First-principles data

ωB97X-D3(BJ) gives the NbF5···CH3SH precursor complex on the gas-phase protolysis pathway to Nb(CH3S)F4 + HF (2S+1 = 1) a H-F distance (bond that the reaction forms) of 2.74 Å and a H-F Mayer bond order (bond that the reaction forms) of 0.00.

rev-vdW-DF2 with HSE06 band edges predicts that a cobalt substitutional on strontium in cubic strontium titanium trioxide [Pm-3m] (chemical potentials referenced to the elemental phases) (remark: not checked against measurements) has a formation energy with Fermi level in mid gap of 6.54 eV and a most stable charge with Fermi level in mid gap of 1 e.

detailed balance with unit sticking on RPBE//rev-vdW-DF2 gives SiBr3I/C54-TiSi2(131) (Si/Ti-terminated, axis convention a < b < c) (remark: the same calculation in rev-vdW-DF2 missed its lab check on binding energies; an adsorbate has partly split; some starts fell apart, so it may be short-lived) a log10 of the desorption rate constant in s⁻¹ (200 °C) of 6.5, a log10 of the desorption rate constant in s⁻¹ (300 °C) of 8.2 and a log10 of the desorption rate constant in s⁻¹ (400 °C) of 9.4.

r2SCAN+rVV10 gives a free-standing (112) film of 8 cation layers cut from tetragonal (P42/nmc) Hf0.5Zr0.5O2 (indexed on a 3.6 × 3.6 × 5.2 Å cell, Hf and Zr in alternate planes, with 3 HCl taken up on each face per 37 Å² cell) (remark: not checked against measurements; it may have no barrier to the lower form; sensitive to the arrangement of H; only metastable) a spacing between cation layers 7 and 8 (counted from the face with the higher vacuum level) of 1.785 Å.

ωB97M-V//ωB97X-D3(BJ) gives the reactant complex of the gas-phase protolysis Ir(CH2CHCHCH2)Cp + HCOOH → Ir(CH2CHCHCH2)(HCOO) + CpH (2S+1 = 1) (remark: not checked against measurements) an enthalpy at 298 K relative to the separated reactants of -39.8 kJ/mol.

r2SCAN with semicore states gives a Ga atom (bonded to 5 O at 1.87 to 2.13 Å) in amorphous indium gallium zinc oxide with an atomic ratio of In:Ga:Zn = 1:4:1 (quenched, defect-free, sample ID 5) (remark: such values missed their lab check; a learned potential made the glass) a quadrupole coupling C_Q of ⁷¹Ga of -14.7 MHz.

r2SCAN+rVV10 predicts that one triplet O2 molecule in amorphous Ta3N5 network (lowest-energy site in one cell, centered 2.7 Å from the nearest atom of the pristine glass, shortest contact O–N 2.73 Å) (remark: not checked against measurements; a learned potential made the glass; the search can miss sites where the gas takes an electron or reacts; for the intact gas, which may also react with the glass) has a solution energy (from the free gas, negative if bound) of -0.25 eV and a zero-point correction to the solution energy of 0.04 eV.

r²SCAN predicts that a Ga atom (bonded to 5 O; to 4 O without the defect; 2.42 Å from the defect) at interstitial H (charge +1; as a hydroxyl; nearest metals Ga at 2.4 Å, In at 2.6 Å, Ga at 3.1 Å, Ga at 3.2 Å and In at 3.2 Å) in amorphous indium gallium oxide with an atomic In:Ga ratio of 1:2 (remark: not checked against measurements; a learned potential made the glass; includes a lasting rearrangement of the glass; without the cell's charged background, about 0.2 eV higher per unit of positive charge; with the core hole its sign may differ) has an initial-state Ga 1s binding-energy shift (relative to its element's mean in the defect-free film) of 0.08 eV and an initial-state Ga 1s binding-energy shift (relative to the same atom without the defect) of 0.14 eV.